DFT results

1. trigonal Ga$_{4}$Se$_{3}$S (space group P3m1, No. 156), neutral Se vacancy defect (Vac$_{Se}$) (site 3 of 3), biaxially strained by -2.4% in the (0001) plane, supercell of 32 atoms, pure-element chemical potentials: PBE+D4 (remark: doubtful: it includes the strain energy of another functional's geometry) formation energy 2.57 eV
2. trigonal Zr$_{4}$S$_{2}$Se$_{3}$Te$_{3}$ (space group P3m1, No. 156), neutral Se vacancy defect (Vac$_{Se}$) (site 3 of 3), pure-element reservoirs, 48-atom supercell: DFT (LDA) (remark: doubtful: it includes the strain energy of another functional's geometry) formation energy 2.38 eV
3. Nb$_{2}$SC MAX phase, neutral C vacancy defect (Vac$_{C}$), pure-element reservoirs, 32-atom supercell: PW91 (remark: doubtful: it includes the strain energy of another functional's geometry) formation energy 0.95 eV
4. orthorhombic Ru-Pt compound Ru$_{2}$Pt (space group Immm, No. 71), neutral Pt-on-Ru antisite defect (Pt$_{Ru}$), Pt-rich environment, 27 atoms per supercell: DFT (PBE) formation energy -0.09 eV
5. orthorhombic SnSi$_{3}$O$_{8}$ (space group Cmmm, No. 65), neutral O vacancy defect (Vac$_{O}$) (next to 1 O, 2 Si and 1 Sn), pure-element reservoirs, 24-atom supercell: DFT (r2SCAN) (remark: doubtful: it includes the strain energy of another functional's geometry) formation energy 4.31 eV
6. orthorhombic GaAl$_{3}$PSbAs$_{2}$ (space group Amm2, No. 38), neutral Ga-on-Al antisite defect (Ga$_{Al}$) (next to 2 As and 2 P), pure-element reservoirs, 32-atom supercell: DFT (PBE) formation energy 0.36 eV
7. monoclinic Ge$_{2}$BiSb$_{3}$Te$_{8}$ (space group Pm, No. 6), neutral Te vacancy defect (Vac$_{Te}$) (site 6 of 8), pure-element reservoirs, 28-atom supercell: MACE-MPA-0 (machine-learned potential) (remark: doubtful: it includes the strain energy of another functional's geometry) formation energy 1.27 eV
8. tetragonal thallium tetrafluoroaluminate (TlAlF$_{4}$) (space group I4/mcm, No. 140), neutral F vacancy defect (Vac$_{F}$) (2-fold site), pure-element reservoirs, 24-atom supercell: DFT (PBE) formation energy 6.61 eV